Computed values

r2SCAN meta-GGA run on amorphous InGaZnO4 of low density (5.24 g/cm³), Zn atom (bonded to 4 O; 3.31 Å from the defect) at interstitial H (charge -1; as a hydroxyl; nearest metals Zn at 2.3 Å, Zn at 2.6 Å, In at 2.9 Å, In at 3.0 Å and In at 3.3 Å) (remark: not checked against measurements; a learned potential made the glass; metals trap two of the electrons, and in HSE06 such forms are almost never as stable as charge +1; without the cell's charged background, about 0.2 eV higher per unit of positive charge; with the core hole its sign may differ) finished: initial-state Zn 1s binding-energy shift (relative to its element's mean in the defect-free film) = 0.02 eV, initial-state Zn 1s binding-energy shift (relative to the same atom without the defect) = 0.06 eV
r2SCAN-D4/SMD//B3LYP-D4 with no outer waters run on the aqueous equilibrium [Ru(OH)4(H2O)2] + HF ⇌ [RuF(OH)3(H2O)2] + H2O (remark: not checked against measurements, and ωB97M-V/SMD's mean absolute error on binding constants is 8.1 log units) finished: log10 of the equilibrium constant at 25 °C = 7.9
RPBE//rev-vdW-DF2 run on CH3C(CH)O/Ru(0001) adsorption system (remark: the same calculation in rev-vdW-DF2 missed its lab check) finished: formation energy (against CH4(g), H2O(g) and H2(g)) = 3.33 eV
PBEsol ΔSCF on r2SCAN+rVV10 geometries run on bare TiN(100), F atom (in C4F5; bonded to C; one of 4 alike) of reacted hexafluorobutadiene (split into C4F5 (on Ti) and F (on Ti)), coverage 0.86 per nm² (remark: not checked against measurements; other products may be lower; the hole is probably overscreened in this small cell; a charge-transfer final state, so the main line may lie higher) finished: core-level F 1s binding-energy shift (relative to F bonded to C in gaseous C4F6, 1.31 Å from its heavy neighbour, after adding the adsorbate-free surface's work function) = -3.34 eV
r2SCAN+rVV10 run on MgF2(110), reaction Mg* + 2 F* + 2 Ga(NMe2)3(g) → Mg vacancy + Mg(NMe2)2(g) + 2 GaF(NMe2)2(g) at a top Mg atom (originally bonded to 5 F), 1.58 nm² cell (remark: this method missed its lab check on which materials etch) finished: overall reaction energy per atom removed = 7.65 eV
DD-PBE0 run on O2 molecule at an interstitial site in amorphous InGaZnO with an In:Ga:Zn ratio of 3:1:2, located by a void, where at net charge 0 it sits as triplet molecular O2, one end forming a 2.45 Å Zn–O bond and the other O free of metal bonds, electron chemical potential at the CBM, referred to gaseous O2 (remark: a learned potential made the glass; not checked against measurements, and a related check on crystals missed; without dispersion; one site in one model) finished: formation energy (charge 0) = 1.19 eV, formation energy (charge -2) = -0.01 eV
RPBE ΔSCF on r2SCAN+rVV10 geometries run on bare RuAl(110) surface, surface Ru atom (bonded to 6 Al and 4 Ru, and to S of the adsorbate; 0.1 Å above the adsorbate-free surface's top heavy atom; one of 2 alike) beside intact adsorbed BuSH, adsorbate coverage of 1.00 per nm² (remark: its lab check passed, but had no case like this; at best metastable, as a reacted form is lower) finished: core-level Ru 3d5/2 binding-energy shift (relative to the substrate's own line) = 0.20 eV
LAK on r2SCAN geometries run on amorphous In-Ga-Zn oxide (In:Ga:Zn = 1:4:1), O vacancy holding one H (charge 0; as H on metal; the missing O was bonded to 1 In, 1 Ga and 1 Zn; nearest metals Ga at 1.7 Å, In at 1.8 Å, Zn at 2.1 Å, Ga at 3.5 Å and Zn at 3.6 Å) (remark: not checked against measurements; a learned potential made the glass; it may ionize in a larger cell; this form is never the stable one in HSE06) finished: standard deviation of the whole ESR pattern from In, Ga and H hyperfine splittings = 171.1 mT, standard deviation of the whole ESR pattern from In, Ga and H hyperfine splittings (without the nucleus that adds most) = 49.8 mT, participation ratio of the spin (as a share of a cell of about 170 atoms) = 0.051
RPBE//r2SCAN+rVV10 run on adatom on Mo(110), reaction Mo* + 2 HCOOH(g) → Mo(HCOO)2(g) + H2(g) at the added Mo atom (originally bonded to 4 Mo), 1.75 nm² slab cell (remark: not checked against measurements) finished: overall reaction energy per atom removed = 1.51 eV
HSE06 + Boltzmann transport with a constant relaxation time run on Ca1 Ga4 (I4/mmm), r2SCAN-relaxed structure (remark: the same calculation in r2SCAN missed its lab check on Hall coefficients for a constant mean free path; so anisotropic that a polycrystal's value can lie far from the mean) finished: ordinary weak-field Hall coefficient at 295 K (negative if electron-like) (field along a) = 2.28 ×10⁻¹⁰ m³/C, ordinary weak-field Hall coefficient at 295 K (negative if electron-like) (field along c) = 4.37 ×10⁻¹⁰ m³/C, ordinary weak-field Hall coefficient at 295 K (negative if electron-like) (averaged over directions) = 2.98 ×10⁻¹⁰ m³/C
rev-vdW-DF2 run on Hf(N(CH3)2)Cp adsorbed on Si-terminated HfSi(210) (axes b < c < a) finished: net Bader charge on the adsorbate = 0.25 e, work function change on adsorption (one adsorbate per 1.07 nm²) = -0.92 eV, highest harmonic wavenumber of the adsorbate = 3149 cm-1
r2SCAN with half a core hole run on amorphous 1:1:4 indium-gallium-zinc oxide, O atom (neighbours Zn at 1.91 Å (which has 4 O), Zn at 1.93 Å (4 O), Zn at 2.02 Å (3 O), Zn at 2.14 Å (3 O); 2.83 Å from the defect) at an O vacancy (charge 0; the missing O was bonded to 4 Zn; nearest metals Zn at 1.7 Å, Zn at 1.9 Å, Zn at 1.9 Å, Zn at 3.0 Å and In at 3.4 Å), 1 eV broadening applied, energy calibrant: measured ZnO peak (remark: such values missed their lab check; a learned potential made the glass) finished: onset of the O K-edge absorption (where the cross-section reaches 0.25 Mb) = 531.37 eV, centroid of the O K-edge absorption (over 528 to 548 eV) = 538.72 eV, peak energy of the O K-edge absorption (1st of 2 peaks) = 536.1 eV, peak energy of the O K-edge absorption (2nd of 2 peaks) = 542.8 eV